DFT results

PBEsol predicts that the (110) surface of KBaSb [F-43m] (8.6 Å film) has an ionization potential of 3.0 eV.

HSE03 predicts that Cs2IrFCl5(100) surface [No. 107] (3.6 Å film) (remark: doubtful: this k-mesh is coarse for a metal) has an ionization potential of 6.6 eV.

LDA predicts that Ag2GeSSe2(100) surface [No. 36] (12.1 Å film) has an ionization potential of 5.6 eV.

HSEsol gives a Ge atom occupying a Sn lattice site (Ge_Sn) in a sheet of SnPtO4 (25% Ge) an ionization potential of 8.7 eV.